Calculated properties

1. B2 iron rhodium, (110)-oriented surface, slab thickness = 12.8 Å: optB88-vdW electronic DOS in a window of about ±0.2 eV centered on the Fermi energy 0.920 states/eV per atom, spin polarization ratio near the Fermi energy -71.69 %, largest local spin magnetic moment μ_spin 3.234 μ_B
2. InGa2AlO6 (space group R3): WC calculated maximum gap around the Fermi energy 2.585 eV, calculated HOMO-LUMO energy gap ΔE_HL 2.585 eV
3. Sn3HfS6Se2, sheet: WC (remark: doubtful: it includes the strain energy of another functional's geometry) enthalpy of formation -0.64 eV/atom
4. AlNaSTe (space group Pmm2): PBE calculated HOMO-LUMO energy gap ΔE_HL 0.092 eV
5. ordered W0.125Mo0.875N (space group P-6m2), Bi_Mo (site 4 of 4), x_Bi = 14.3%: PBE average distance from the dopant site to its 6 nearest neighbors 2.793 Å, relative change in volume per atom 8.997 %
6. Li2KPS4 (space group I-42m), S_P^{0}, 32 atoms per supercell, pure elements as reference: r2SCAN formation enthalpy 3.89 eV
7. ZnCd3S2Se2 (space group R3m), (11-20)-oriented surface, slab thickness = 4.1 Å: PBE+D3 (remark: doubtful: it includes the strain energy of another functional's geometry) surface energy γ 0.45 J/m2
8. Ni2PI (space group Pmn21): r²SCAN+rVV10 electronic DOS in a window of about ±0.2 eV centered on the Fermi energy 0.539 states/eV per atom
9. SnGe4Se2Te3 (space group Cm), H_i^{0}, 30-atom supercell: WC calculated maximum gap around the Fermi energy 0.265 eV, calculated HOMO-LUMO energy gap ΔE_HL 0.000 eV
10. LaPt4In (space group I-4m2), under +1% of biaxial strain in the (001) plane: PBEsol a 5.453 Å, lattice parameter c 7.545 Å
11. L12 PdFe3, (111)-oriented surface, slab thickness = 6.5 Å: r2SCAN magnetic moment 2.33 Bohr magnetons per atom
12. Ge2Si (space group P3m1), v_Si^{0} (site 2 of 2), 24-atom supercell: r2SCAN mean outward NN displacement Δr around the defect -0.089 Å, max. displacement of host atoms 0.343 Å
13. RuAsP (space group Pmn21): PBEsol m_h* (harmonic average over directions) 0.917 mₑ, VRH shear modulus G 128.4 GPa, Young's modulus E in the Hill approximation 313.2 GPa, ν_VRH 0.220, polycrystalline longitudinal sound velocity 6.938 km s⁻¹
14. CrAsSe4 (space group P2/m), sheet, 1-layer slab: rev-vdW-DF2 enthalpy of formation -0.15 eV/atom
15. Al3Ga2AsSb4 (space group R3m), (11-20)-oriented surface, slab thickness = 6.4 Å: PBEsol+D3 calculated energy band gap 0.00 eV
16. ZrS2 (zirconium disulphide) (space group P63/mmc): PBE+D3(BJ) calculated energy band gap 0.00 eV [lab value: ZrS2 (P-3m1): band gap 1.68 eV (n-type)]
17. WNbS4 (space group Cm), sheet, 2 monolayers: optB86b-vdW vacuum work function 6.10 eV
18. cubic Sc2O3 (space group Ia-3), neutral O vacancy, 40-atom cell, Sc-rich: PBEsol formation enthalpy 0.52 eV
19. Ni4MgCaO8 (space group I-4): mBJ (remark: doubtful) average electron effective mass 5.44 mₑ
20. Ni2CaGe2 (space group I4/mmm), (100)-oriented surface, slab thickness = 4.0 Å: PET-OMat-S (machine-learned potential) surface energy γ 1.01 J/m2
21. ZrHfSe3S, sheet: PBEsol mean nearest-neighbour distance 2.598 Å, vertical distance between the top and bottom atoms 3.195 Å, a 3.699 Å, unit-cell parameter b 6.392 Å, average distance from S to its 3 nearest neighbors 2.534 Å, average distance from Se to its 3 nearest neighbors 2.668 Å
22. GaNiS2Cl2, sheet: LDA magnetic moment 0.00 Bohr magnetons per atom
23. CsKSiF6 (space group F-43m), (110) surface, 9.1 Å film: PET-MAD-S 1.6 (machine-learned potential) surface energy γ 0.17 J/m2
24. MnPtS4, sheet: PBE magnetic moment 0.50 Bohr magnetons per atom
25. TaW3S8 (space group Pmm2), neutral W vacancy (site 2 of 3), 24-atom cell: r²SCAN+rVV10 electronic DOS in a window of about ±0.4 eV centered on the Fermi energy 0.512 states/eV per atom
26. 2H-carborundum: GLLB-SC calculated energy band gap 3.86 eV [lab value: band gap 3.3 eV (2H, 298 K, indirect, approximate)]
27. MgGeO3 (magnesium metagermanate) (space group C2/m): LDA (remark: doubtful: it includes the strain energy of another functional's geometry) enthalpy of formation -2.26 eV/atom [lab value: MgGeO3 (phase not stated): formation enthalpy -1208.3 kJ/mol (298 K)]
28. Ca2Cd6SiGe (space group P4mm), In substituting for Cd (next to 6 Cd, 1 Ge and 1 Si), 16.7% In: PBE electronic DOS in a window of about ±0.4 eV centered on the Fermi energy 0.386 states/eV per atom
29. AlTlBr4 (space group C2/m), sheet, 1-layer slab: rev-vdW-DF2 average electron effective mass 0.57 mₑ
30. thallium indium sulfide-II (space group R-3m), (11-20)-oriented surface, slab thickness = 3.8 Å: PBEsol E_vac − E_CBM 4.18 eV
31. AuCsO (space group I4/mmm): r²SCAN+rVV10 elastic tensor component C44 5.93 GPa, ν_VRH 0.332, polycrystalline longitudinal sound velocity 2.461 km s⁻¹, S-wave velocity of the polycrystalline material 1.234 km s⁻¹, Debye temperature (elastic) 139.0 K
32. C15b Ni4MgCa, Au_Ni, substituted fraction x = 1/16: LDA electronic DOS in a window of about ±0.4 eV centered on the Fermi energy 0.867 states/eV per atom